Within r2SCAN, trigonal rubidium scandium zirconium oxide RbScZr2O6 (space group P-31m, trigonal) is found to have a formation energy of -3.39 eV/atom.

Within r2SCAN+rVV10, monoclinic MnIn22SiAs8Se24 (space group Cm, monoclinic) is found to have a formation energy of -0.55 eV/atom.

Within r2SCAN, cubic lanthanum antimonide La4Sb5 (space group P-43m, cubic) (no spin) is found to have a formation energy of -1.07 eV/atom.

Within r2SCAN, ScAl19As20 (space group P-4) is found to have a formation energy of -0.64 eV/atom.

TlAsO2 (space group P21/c) was studied in r2SCAN+rVV10, where its formation energy equals -1.18 eV/atom.

Within r2SCAN+rVV10, rhombohedral calcium magnesium tin telluride Ca3MgSnTe5 (space group R3m, rhombohedral) is found to have a formation energy of -1.39 eV/atom.

trigonal Ge11TcTe8Se4 (space group P3m1, trigonal) was studied in r2SCAN+rVV10, where its formation energy equals -0.02 eV/atom.

Within r2SCAN, trigonal Sc5O4N2 (space group P-3m1, trigonal) is found to have a formation energy of -3.09 eV/atom.

Experimentally, TmI3 (β) has a formation enthalpy of -137.8 kcal/mol (298 K). Within r2SCAN+rVV10, orthorhombic thulium iodide TmI3 (space group Cmcm, orthorhombic) is found to have a formation energy of -1.53 eV/atom.

orthorhombic lead oxide Pb3O5 (space group Cmce, orthorhombic) was studied in r2SCAN, where its formation energy equals -1.00 eV/atom.

As measured, Nd(IO3)3 (phase not stated) has a formation enthalpy of -332 kcal/mol (298 K). Nd(IO3)3 (space group P21/c) was studied in r2SCAN, where its formation energy equals -1.05 eV/atom.

Within r2SCAN, triclinic HfGeO4 (space group P1, triclinic) is found to have a formation energy of -2.79 eV/atom.

tetragonal Zn5Ga10Ge5As4P16 (space group I-4, tetragonal) was studied in r2SCAN, where its formation energy equals -0.39 eV/atom.

orthorhombic indium aluminum phosphide InAl3P4 (space group Pmn21, orthorhombic) was studied in r2SCAN, where its formation energy equals -0.65 eV/atom.

Measurements on BaSO4 (Pnma) find a formation enthalpy of -1473 kJ/mol (barite, 298 K). baryte (BaSO4) was studied in PBEsol, where its formation energy equals -2.35 eV/atom.

monoclinic BaSb2O4 (space group C2, monoclinic) was studied in r2SCANh, where its formation energy equals -1.88 eV/atom.

tetragonal scandium cobalt germanide Sc4Co4Ge7 (space group I4/mmm, tetragonal) was studied in r2SCAN, where its formation energy equals -0.56 eV/atom.

cubic thorium nickel antimonide Th3Ni3Sb4 (space group I-43d, cubic) was studied in r2SCAN, where its formation energy equals -1.00 eV/atom.

tetragonal sodium tin fluoride NaSn2F5 (space group P42/nbc, tetragonal) was studied in r2SCAN, where its formation energy equals -2.58 eV/atom.

Within r2SCAN+D4, trigonal Y2CF2 (space group P-3m1, trigonal) is found to have a formation energy of -2.73 eV/atom.

orthorhombic lutetium hafnium oxide Lu2Hf2O7 (space group Ama2, orthorhombic) was studied in HSE06, where its formation energy equals -3.62 eV/atom.

Within r2SCAN, 4H-Au is found to have a formation energy of 0.00 eV/atom.

Within r2SCAN, La2FeIr2 (space group Cmce) is found to have a formation energy of -0.60 eV/atom.

Within r2SCAN, tetragonal ThCu2Zn2 intermetallic (space group I4/mmm, tetragonal) is found to have a formation energy of -0.22 eV/atom.